First-principles data

formula & space group & case & functional & computed band gap [eV] & lab value \\
\hline
infinite-layer CaCuO$_2$ & - & ε_[110] = -0.75%, uniaxial & PBEsol & 0.00 & unstrained CaCuO2 (P4/mmm): band gap 1.5 eV \\
MgCd$_3$SeTe$_3$ & P3m1 & - & r²SCAN50+SOC & 3.35 & - \\
CsTiO$_6$I & P312 & biaxially strained by -2% in the (0001) plane & PBEsol0 & 4.59 & - \\
KLiMgSe$_2$ & I$\bar{4}$m2 & - & vdW-DF-cx & 2.47 & - \\
NaGaO$_2$ & R3m & - & SCAN & 3.80 & - \\
ordered Ga$_{0.2}$Al$_{0.8}$N & Immm & under 6 GPa pressure & evGW0@r²SCAN & 5.22 & - \\
ordered LiSe$_{0.75}$S$_{0.25}$ & P3m1 & - & HSE06 & 1.26 & - \\
zinc-blende LiF & F-43m & - & DD-r²SCANH & 14.15 & LiF (Fm-3m): band gap 13.7 eV (single crystal, direct) \\
Mo$_3$C$_2$ & C2/m & - & PBEsol & 0.00 & Mo3C2 (complex hexagonal, P63/mmc): band gap 0 eV (a metal, no gap) \\
Ge$_2$Si$_3$C$_2$ & R3m & - & r2SCAN & 0.00 & - \\
Ba2NF & R-3m & - & evGW0@r²SCAN & 2.03 & - \\
InGaBP$_3$ & P3m1 & ε_[0001] = -1%, uniaxial & GW (G0W0@PBEsol) & 0.69 & - \\
TaRh$_2$Al & Fm$\bar{3}$m & - & r2SCAN & 0.00 & - \\
AlSb & P4$_2$/mnm & -1.5% uniaxial deformation along [110], cell otherwise fixed & PBEsol & 0.66 & unstrained AlSb (F-43m): band gap 1.6 eV (300 K) \\
NbAuAl & P6$_3$/mmc & - & HISS & 0.00 & - \\
TaW$_3$ & Immm & biaxially strained by -1% in the (001) plane & HISS & 0.00 & - \\